Within r2SCAN meta-GGA, YAgGe2 (yttrium silver germanide) (P4/mmm, no. 123) is found to have a number of electrons in occupied 4p states per Ge atom of 2.7 and a band center ε_4p − EF of occupied Ge states of -2.87 eV.

the Ni-Sn-Bi compound Ni12Sn3Bi (P4/mmm, no. 123) was studied in r2SCAN meta-GGA, where its absorption cross section per unit volume of a small sphere in water from 400 to 700 nm equals 21 μm²/μm³ and its absorption cross section per unit volume of a small sphere in water from 700 to 1350 nm equals 2.7 μm²/μm³.

Ti3Ru (Immm) was studied in r2SCAN meta-GGA, where its (ρλ)_max (worst transport axis) equals 13.0 ×10⁻¹⁶ Ω m².

Within r2SCAN meta-GGA, the La-Y-Sn compound La2YSn2 (P4/mbm, no. 127) is found to have a partial DOS of La 5d states at EF per eV and La atom of 0.68, a partial DOS of La 4f states at EF per eV and La atom of 0.062, a partial DOS of Y 4d states at EF per eV and Y atom of 0.82, a partial DOS of Sn 5s states at EF per eV and Sn atom of 0.012 and a partial DOS of Sn 5p states at EF per eV and Sn atom of 0.23.